Calculated properties

Task: estimate the WC result for W2GaC (space group P63/mmc).
Answer: DOS within ~0.2 eV of E_F 0.540 states/eV per atom